Relaxed structures from a DFT study of Rh(CH3)(CO)2 adsorbed on Rh(100)

They can include metastable forms and reference structures, such as a clean host or a free molecule. Learned potentials proposed many of the starting structures, and made any amorphous part.

A slab (C3H3O2Rh81), relaxed in rev-vdW-DF2 with the first 48 atoms held:
89
Lattice="10.7803 0 0 0 10.7803 0 0 0 25" pbc="T T F"
Rh 0 0 6
Rh 2.695 0 6
Rh 5.39 0 6
Rh 8.085 0 6
Rh 0 2.695 6
Rh 2.695 2.695 6
Rh 5.39 2.695 6
Rh 8.085 2.695 6
Rh 0 5.39 6
Rh 2.695 5.39 6
Rh 5.39 5.39 6
Rh 8.085 5.39 6
Rh 0 8.085 6
Rh 2.695 8.085 6
Rh 5.39 8.085 6
Rh 8.085 8.085 6
Rh 1.347 1.347 7.906
Rh 4.043 1.347 7.906
Rh 6.738 1.347 7.906
Rh 9.433 1.347 7.906
Rh 1.347 4.043 7.906
Rh 4.043 4.043 7.906
Rh 6.738 4.043 7.906
Rh 9.433 4.043 7.906
Rh 1.347 6.738 7.906
Rh 4.043 6.738 7.906
Rh 6.738 6.738 7.906
Rh 9.433 6.738 7.906
Rh 1.347 9.433 7.906
Rh 4.043 9.433 7.906
Rh 6.738 9.433 7.906
Rh 9.433 9.433 7.906
Rh 0 0 9.811
Rh 2.695 0 9.811
Rh 5.39 0 9.811
Rh 8.085 0 9.811
Rh 0 2.695 9.811
Rh 2.695 2.695 9.811
Rh 5.39 2.695 9.811
Rh 8.085 2.695 9.811
Rh 0 5.39 9.811
Rh 2.695 5.39 9.811
Rh 5.39 5.39 9.811
Rh 8.085 5.39 9.811
Rh 0 8.085 9.811
Rh 2.695 8.085 9.811
Rh 5.39 8.085 9.811
Rh 8.085 8.085 9.811
Rh 1.341 1.344 11.723
Rh 4.044 1.347 11.737
Rh 9.423 1.347 11.724
Rh 6.721 1.364 11.745
Rh 1.349 4.043 11.745
Rh 6.739 4.041 11.737
Rh 9.433 4.043 11.729
Rh 1.357 6.728 11.735
Rh 4.042 6.736 11.745
Rh 6.741 6.744 11.723
Rh 9.437 6.74 11.724
Rh 1.346 9.429 11.724
Rh 4.042 9.433 11.729
Rh 6.738 9.443 11.724
Rh 9.431 9.434 11.721
Rh 4.041 4.044 11.773
Rh 10.741 2.688 13.547
Rh 8.114 5.401 13.546
Rh 5.397 8.124 13.547
Rh 2.685 10.752 13.546
Rh 5.39 0.004 13.555
Rh 8.084 0.001 13.554
Rh 5.399 2.687 13.607
Rh 8.081 2.696 13.555
Rh 0 5.396 13.554
Rh 2.683 5.402 13.612
Rh -0.001 8.086 13.553
Rh 2.689 8.085 13.554
Rh 8.094 8.096 13.55
Rh 10.769 10.771 13.55
Rh 2.599 2.617 13.659
Rh 5.468 5.486 13.659
Rh 4.122 3.962 15.384
C 2.539 2.708 15.646
C 5.373 5.547 15.646
O 1.855 2.298 16.51
O 5.782 6.232 16.51
C 4.563 3.52 17.371
H 4.339 2.467 17.569
H 5.609 3.765 17.581
H 3.887 4.176 17.942

A slab (C3H3O2Rh81), relaxed in rev-vdW-DF2 with the first 48 atoms held:
89
Lattice="10.7803 0 0 0 10.7803 0 0 0 25" pbc="T T F"
Rh 0 0 6
Rh 2.695 0 6
Rh 5.39 0 6
Rh 8.085 0 6
Rh 0 2.695 6
Rh 2.695 2.695 6
Rh 5.39 2.695 6
Rh 8.085 2.695 6
Rh 0 5.39 6
Rh 2.695 5.39 6
Rh 5.39 5.39 6
Rh 8.085 5.39 6
Rh 0 8.085 6
Rh 2.695 8.085 6
Rh 5.39 8.085 6
Rh 8.085 8.085 6
Rh 1.347 1.347 7.906
Rh 4.043 1.347 7.906
Rh 6.738 1.347 7.906
Rh 9.433 1.347 7.906
Rh 1.347 4.043 7.906
Rh 4.043 4.043 7.906
Rh 6.738 4.043 7.906
Rh 9.433 4.043 7.906
Rh 1.347 6.738 7.906
Rh 4.043 6.738 7.906
Rh 6.738 6.738 7.906
Rh 9.433 6.738 7.906
Rh 1.347 9.433 7.906
Rh 4.043 9.433 7.906
Rh 6.738 9.433 7.906
Rh 9.433 9.433 7.906
Rh 0 0 9.811
Rh 2.695 0 9.811
Rh 5.39 0 9.811
Rh 8.085 0 9.811
Rh 0 2.695 9.811
Rh 2.695 2.695 9.811
Rh 5.39 2.695 9.811
Rh 8.085 2.695 9.811
Rh 0 5.39 9.811
Rh 2.695 5.39 9.811
Rh 5.39 5.39 9.811
Rh 8.085 5.39 9.811
Rh 0 8.085 9.811
Rh 2.695 8.085 9.811
Rh 5.39 8.085 9.811
Rh 8.085 8.085 9.811
Rh 1.343 1.346 11.72
Rh 4.044 1.347 11.726
Rh 6.738 1.352 11.748
Rh 1.349 4.044 11.728
Rh 4.051 4.048 11.742
Rh 9.429 4.042 11.748
Rh 1.352 6.738 11.722
Rh 4.047 6.733 11.729
Rh 6.732 6.729 11.742
Rh 9.433 6.737 11.726
Rh 1.349 9.431 11.715
Rh 4.042 9.428 11.722
Rh 6.737 9.431 11.727
Rh 9.434 9.437 11.72
Rh 9.416 1.364 11.75
Rh 6.748 4.032 11.776
Rh 0.016 2.695 13.545
Rh 2.663 2.689 13.542
Rh 0.034 5.405 13.547
Rh 0.011 8.095 13.549
Rh 8.091 8.118 13.542
Rh 5.375 10.746 13.546
Rh 0.009 10.771 13.547
Rh 2.686 10.77 13.549
Rh 8.086 10.764 13.545
Rh 2.699 5.399 13.553
Rh 5.389 5.391 13.598
Rh 2.694 8.086 13.552
Rh 5.381 8.081 13.553
Rh 5.279 2.612 13.677
Rh 8.139 2.641 13.685
Rh 8.168 5.502 13.676
Rh 6.75 4.031 15.376
C 5.144 2.8 15.641
C 7.959 5.653 15.638
C 8.426 2.346 15.75
H 8.172 1.299 15.977
H 9.484 2.557 15.971
H 7.854 2.952 16.54
O 4.518 2.478 16.584
O 8.263 6.293 16.577

A slab (C3H3O2Rh81), relaxed in rev-vdW-DF2 with the first 48 atoms held:
89
Lattice="10.7803 0 0 0 10.7803 0 0 0 25" pbc="T T F"
Rh 0 0 6
Rh 2.695 0 6
Rh 5.39 0 6
Rh 8.085 0 6
Rh 0 2.695 6
Rh 2.695 2.695 6
Rh 5.39 2.695 6
Rh 8.085 2.695 6
Rh 0 5.39 6
Rh 2.695 5.39 6
Rh 5.39 5.39 6
Rh 8.085 5.39 6
Rh 0 8.085 6
Rh 2.695 8.085 6
Rh 5.39 8.085 6
Rh 8.085 8.085 6
Rh 1.347 1.347 7.906
Rh 4.043 1.347 7.906
Rh 6.738 1.347 7.906
Rh 9.433 1.347 7.906
Rh 1.347 4.043 7.906
Rh 4.043 4.043 7.906
Rh 6.738 4.043 7.906
Rh 9.433 4.043 7.906
Rh 1.347 6.738 7.906
Rh 4.043 6.738 7.906
Rh 6.738 6.738 7.906
Rh 9.433 6.738 7.906
Rh 1.347 9.433 7.906
Rh 4.043 9.433 7.906
Rh 6.738 9.433 7.906
Rh 9.433 9.433 7.906
Rh 0 0 9.811
Rh 2.695 0 9.811
Rh 5.39 0 9.811
Rh 8.085 0 9.811
Rh 0 2.695 9.811
Rh 2.695 2.695 9.811
Rh 5.39 2.695 9.811
Rh 8.085 2.695 9.811
Rh 0 5.39 9.811
Rh 2.695 5.39 9.811
Rh 5.39 5.39 9.811
Rh 8.085 5.39 9.811
Rh 0 8.085 9.811
Rh 2.695 8.085 9.811
Rh 5.39 8.085 9.811
Rh 8.085 8.085 9.811
Rh 1.346 1.347 11.733
Rh 4.042 1.35 11.727
Rh 6.734 1.348 11.721
Rh 9.431 1.347 11.725
Rh 4.042 4.046 11.73
Rh 6.731 4.041 11.723
Rh 9.422 4.035 11.718
Rh 1.351 4.053 11.734
Rh 4.037 6.73 11.744
Rh 6.738 6.739 11.732
Rh 9.442 6.74 11.746
Rh 4.037 9.43 11.737
Rh 6.736 9.433 11.728
Rh 9.433 9.434 11.733
Rh 1.345 6.75 11.756
Rh 1.339 9.427 11.754
Rh 8.077 0.01 13.55
Rh 10.774 2.697 13.548
Rh 8.075 5.377 13.547
Rh 5.412 8.086 13.547
Rh 8.077 8.089 13.547
Rh 2.7 0.031 13.551
Rh 5.395 0.007 13.553
Rh 10.77 0.015 13.551
Rh 2.698 2.697 13.551
Rh 5.391 2.693 13.555
Rh 8.082 2.693 13.552
Rh 2.7 5.368 13.594
Rh 5.398 5.379 13.556
Rh 10.754 5.357 13.556
Rh 10.736 8.107 13.683
Rh 2.768 8.151 13.671
Rh 1.357 6.665 15.437
C 2.861 8.076 15.628
C 10.378 8.204 15.755
H 9.306 7.992 15.907
H 10.619 9.229 16.075
C 2.064 5.346 16.549
H 0.084 7.519 16.553
O 3.39 8.516 16.58
O 2.5 4.532 17.242

A slab (C3H3O2Rh81), relaxed in rev-vdW-DF2 with the first 48 atoms held:
89
Lattice="10.7803 0 0 0 10.7803 0 0 0 25" pbc="T T F"
Rh 0 0 6
Rh 2.695 0 6
Rh 5.39 0 6
Rh 8.085 0 6
Rh 0 2.695 6
Rh 2.695 2.695 6
Rh 5.39 2.695 6
Rh 8.085 2.695 6
Rh 0 5.39 6
Rh 2.695 5.39 6
Rh 5.39 5.39 6
Rh 8.085 5.39 6
Rh 0 8.085 6
Rh 2.695 8.085 6
Rh 5.39 8.085 6
Rh 8.085 8.085 6
Rh 1.347 1.347 7.906
Rh 4.043 1.347 7.906
Rh 6.738 1.347 7.906
Rh 9.433 1.347 7.906
Rh 1.347 4.043 7.906
Rh 4.043 4.043 7.906
Rh 6.738 4.043 7.906
Rh 9.433 4.043 7.906
Rh 1.347 6.738 7.906
Rh 4.043 6.738 7.906
Rh 6.738 6.738 7.906
Rh 9.433 6.738 7.906
Rh 1.347 9.433 7.906
Rh 4.043 9.433 7.906
Rh 6.738 9.433 7.906
Rh 9.433 9.433 7.906
Rh 0 0 9.811
Rh 2.695 0 9.811
Rh 5.39 0 9.811
Rh 8.085 0 9.811
Rh 0 2.695 9.811
Rh 2.695 2.695 9.811
Rh 5.39 2.695 9.811
Rh 8.085 2.695 9.811
Rh 0 5.39 9.811
Rh 2.695 5.39 9.811
Rh 5.39 5.39 9.811
Rh 8.085 5.39 9.811
Rh 0 8.085 9.811
Rh 2.695 8.085 9.811
Rh 5.39 8.085 9.811
Rh 8.085 8.085 9.811
Rh 4.04 1.344 11.73
Rh 9.428 1.346 11.743
Rh 6.735 1.352 11.732
Rh 4.041 4.041 11.734
Rh 6.736 4.042 11.73
Rh 9.435 4.037 11.734
Rh 1.343 4.054 11.742
Rh 1.345 6.749 11.723
Rh 4.042 6.741 11.723
Rh 6.736 6.739 11.722
Rh 9.431 6.741 11.724
Rh 1.35 9.439 11.735
Rh 4.036 9.441 11.73
Rh 6.737 9.432 11.723
Rh 9.437 9.447 11.742
Rh 1.341 1.356 11.753
Rh 2.71 5.436 13.549
Rh 2.702 8.092 13.55
Rh 10.774 8.071 13.547
Rh 5.388 10.777 13.547
Rh 8.037 0.003 13.553
Rh 5.391 2.697 13.555
Rh 8.081 2.707 13.555
Rh 2.708 2.756 13.648
Rh 5.395 5.395 13.551
Rh 8.08 5.393 13.552
Rh 10.763 5.43 13.55
Rh 5.391 8.086 13.552
Rh 8.077 8.078 13.551
Rh 2.731 10.761 13.573
Rh 0.001 2.763 13.677
Rh 10.697 10.713 13.673
C 1.399 3.178 15.179
Rh 1.474 1.097 15.461
C 10.387 0.314 15.565
O 1.37 3.922 16.12
O 9.622 0.24 16.459
H 1.847 9.545 16.75
C 2.078 10.6 16.944
H 3.164 10.755 17.034
H 1.538 0.18 17.834

A slab (C3H3O2Rh81), relaxed in rev-vdW-DF2 with the first 48 atoms held:
89
Lattice="10.7803 0 0 0 10.7803 0 0 0 25" pbc="T T F"
Rh 0 0 6
Rh 2.695 0 6
Rh 5.39 0 6
Rh 8.085 0 6
Rh 0 2.695 6
Rh 2.695 2.695 6
Rh 5.39 2.695 6
Rh 8.085 2.695 6
Rh 0 5.39 6
Rh 2.695 5.39 6
Rh 5.39 5.39 6
Rh 8.085 5.39 6
Rh 0 8.085 6
Rh 2.695 8.085 6
Rh 5.39 8.085 6
Rh 8.085 8.085 6
Rh 1.347 1.347 7.906
Rh 4.043 1.347 7.906
Rh 6.738 1.347 7.906
Rh 9.433 1.347 7.906
Rh 1.347 4.043 7.906
Rh 4.043 4.043 7.906
Rh 6.738 4.043 7.906
Rh 9.433 4.043 7.906
Rh 1.347 6.738 7.906
Rh 4.043 6.738 7.906
Rh 6.738 6.738 7.906
Rh 9.433 6.738 7.906
Rh 1.347 9.433 7.906
Rh 4.043 9.433 7.906
Rh 6.738 9.433 7.906
Rh 9.433 9.433 7.906
Rh 0 0 9.811
Rh 2.695 0 9.811
Rh 5.39 0 9.811
Rh 8.085 0 9.811
Rh 0 2.695 9.811
Rh 2.695 2.695 9.811
Rh 5.39 2.695 9.811
Rh 8.085 2.695 9.811
Rh 0 5.39 9.811
Rh 2.695 5.39 9.811
Rh 5.39 5.39 9.811
Rh 8.085 5.39 9.811
Rh 0 8.085 9.811
Rh 2.695 8.085 9.811
Rh 5.39 8.085 9.811
Rh 8.085 8.085 9.811
Rh 1.346 1.336 11.722
Rh 4.044 1.343 11.718
Rh 6.741 1.35 11.714
Rh 9.432 1.354 11.72
Rh 1.349 4.037 11.739
Rh 4.05 4.04 11.723
Rh 6.747 4.045 11.725
Rh 9.447 4.059 11.744
Rh 4.036 6.736 11.74
Rh 6.735 6.734 11.73
Rh 9.434 6.742 11.739
Rh 1.348 9.423 11.746
Rh 4.029 9.417 11.746
Rh 6.734 9.435 11.717
Rh 9.434 9.428 11.732
Rh 1.351 6.741 11.767
Rh 2.699 0.015 13.545
Rh 5.402 0.011 13.544
Rh 8.075 0.011 13.548
Rh 10.765 0.023 13.544
Rh 2.72 2.654 13.543
Rh 5.402 2.69 13.547
Rh 10.767 2.661 13.55
Rh 5.407 8.082 13.543
Rh 8.045 8.088 13.542
Rh 8.081 2.694 13.551
Rh 2.73 5.306 13.647
Rh 5.401 5.374 13.551
Rh 8.082 5.383 13.557
Rh 0.011 5.344 13.669
Rh 2.759 8.129 13.668
Rh 10.662 8.174 13.674
C 1.43 4.853 15.176
Rh 1.352 6.884 15.411
C 10.425 7.953 15.629
C 3.139 8.476 15.702
H 4.168 8.169 15.948
H 2.996 9.549 15.919
O 1.358 4.067 16.081
H 2.49 7.967 16.506
O 9.715 8.17 16.542
